Simulation summary

crystal	system	functional	remark	per-cell infrared absorption intensity for light polarized normal to the surface [km/mol]
(101)-oriented alpha-cristobalite SiO₂ with 4.9 Q3 Si-OH surface sites per nm²	band of the rock of CH3 bonded to Ga (mixed with the motion of the slab's own bonds; 4 modes per cell) at the reacting site after the step O-SiMe3* + GaMe3 → O-GaMe2* + SiMe4 (earlier: SiMe3(NMe2) binds at O-H and loses NMe2 as HNMe2), 1.6 nm² surface cell	r2SCAN+rVV10	not checked against measurements; the product may have lower forms; less sure, as it couples to atoms that were held	57